Formula; Symmetry; Case; Method; Result; observed
RhReTa₂; Fm-3m, No. 225; -; r²SCAN; "site magnetic moment (max.) 0.55 Bohr magnetons; J_s 0.00 T; magnitude of the spin polarization at the Fermi level 0.0 %; energy gain of the FM state over the most stable alternative spin configuration -24 meV per magnetic atom"; -
LiNaO; Pnma, No. 62; -; r²SCAN; volume 12.1 Å3/atom; -
HfNbB4; P6/mmm; -; r²SCAN; "volumetric mass density 9.13 g/cm³; energy relative to competing phases -2 meV/atom; cohesion energy 7.17 eV atom⁻¹; Fermi-level density of states 0.22 per eV per atom"; -
SnTl₂S₃; Pnma, No. 62; -; HSE06; calculated VBM–CBM gap 1.63 eV; SnTl2S3 (monoclinic, C2/m): band gap 1.44 eV
Ga₆Pt₆RhSc₄; Im-3m, No. 229; -; r²SCAN; volume 16.3 Å3/atom; -
FeMnAcSrO₆; P4/nmm, No. 129; -; r2SCAN+U; ΔH_f -2.72 eV atom⁻¹; -
LiVPO3F4; P1; element: Li; r2SCAN+U; energy relative to competing phases after complete removal of lithium 19 meV/atom; -
Th₃SbN₃F₃; R3m, No. 160; -; r2SCAN+rVV10; calculated smallest direct band-gap energy E_g,dir 0.73 eV; -
BaPt4Se6; C2/m; no spin; r²SCAN; "volumetric mass density 8.48 g/cm³; cohesion energy 4.41 eV atom⁻¹"; -
ScAgP₂S₆; P-31c, No. 163; -; HSE06; calculated smallest direct band-gap energy E_g,dir 2.98 eV; -
AgLi₄I₅; R3m, No. 160; -; r2SCAN+rVV10; calculated smallest direct band-gap energy E_g,dir 1.89 eV; -
Np₂CsO₇; P4mm, No. 99; -; r²SCAN; "volumetric mass density 6.47 g/cm³; energy relative to competing phases 40 meV/atom; cohesion energy 5.63 eV atom⁻¹"; -
hexagonal CrH; P63/mmc; no spin; r²SCAN; volume 6.6 Å3/atom; -
IrTeBr; C2/m; -; HSE06; calculated smallest direct band-gap energy E_g,dir 1.50 eV; -
PdTa₄Si; P4/mcc, No. 124; -; r²SCAN; volume 16.6 Å3/atom; -
VCrLiO₄F; P-1, No. 2; element: Li; PBE+U; "average Li binding energy 4.40 eV atom⁻¹; average potential vs. Li metal for complete Li removal 4.40 V; relative volume increase over the lattice with all lithium extracted -0.7 %"; -